Simulation summary

amorphous SiO2 with 4.1 OH per nm², reaction O-H* + O-In(OH)2* → (O)2In(OH)* + H2O (condensation; following O-H* + InMe3 → O-InMe2* + CH4 and then O-InMe2* + H2O → O-InMe(OH)* + CH4 and then O-InMe(OH)* + H2O → O-In(OH)2* + CH4; the grafted In is bonded to one O and one OH of the surface), 1.45 nm² cell / HSE06-D3(BJ)//r2SCAN+rVV10 (remark: one patch of a glass that a learned potential made) / post-reaction slab LUMO (vs. vacuum, any volatile product removed) -3.01 eV